First-principles data

- Ge4S7Te (space group Pm), in the unit cell of Hf4S7Te: rVV10 (remark: without LO-TO splitting) ω_max(Γ) 326 cm-1